LiAl5O2N4 (Pmc21) by r²SCAN → formation energy -2.06 eV per atom
monoclinic Pa(OH)5·H2O (Cm) by HSE06 → calculated band gap 5.01 eV
rhombohedral lanthanum aluminate by r2SCAN, harmonic → lowest optical phonon at Γ (negative if imaginary) by r2SCAN 33 cm⁻¹, highest phonon at Γ without the LO shift by r2SCAN 767 cm⁻¹, lowest phonon among the waves that double the cell (negative if imaginary) by r2SCAN 88 cm⁻¹, most imaginary phonon (negative, or 0 if there is none) by r2SCAN 0 cm⁻¹, top of the phonon spectrum by r2SCAN 767 cm⁻¹, mean phonon frequency by r2SCAN 374 cm⁻¹
Sc2Tc (I4/mmm) by r²SCAN → calculated band gap 0.00 eV
zircon-type yttrium orthovanadate, neutral vacant oxygen site (Va_O), O-rich by r²SCAN → formation energy 5.69 eV
hexagonal YCo3B2(11-21) slab (P6/mmm) by r²SCAN → work function 3.87 eV
rhombohedral NaHf4N5 (R-3m) by r²SCAN → bulk modulus 180 GPa
hexagonal CaIn2P2 (P6_3/mmc) by HSE06+D3 → calculated least direct gap 1.58 eV, calculated band gap with spin-orbit coupling 1.27 eV, density 4.67 g/cm³, energy above competing phases -54 meV/atom
KLa2AsSe2 (P-3m1) by r2SCAN+rVV10 → formation energy -2.00 eV per atom
monoclinic Gd3O(CO3)3(OH) (C2) by r²SCAN → density 5.71 g/cm³, energy above competing phases 39 meV/atom, cohesive energy 6.27 eV/atom
triclinic K2Ni3O7 (P-1) by PBEsol → shear modulus 29 GPa, Young's modulus 79 GPa
tetragonal Ta3Ru8Al3Sn2 (P4/mmm) by r2SCAN+rVV10 → calculated band gap 0.00 eV
rhombohedral CaMn(BO3)2 (R-3c) by r²SCAN → shear modulus 60 GPa, Young's modulus 157 GPa
Sr2GeAs4 (I-42d) by HSE06 → calculated band gap 0.75 eV
Mg17Ta8N24 (C2/m) by PBEsol → density 7.12 g/cm³, energy above competing phases 116 meV/atom, states at Fermi level 0.13 per eV per atom
Be4TiN4 (P2/c), neutral N vacancy by r²SCAN → change of the net moment by a vacancy 1 μB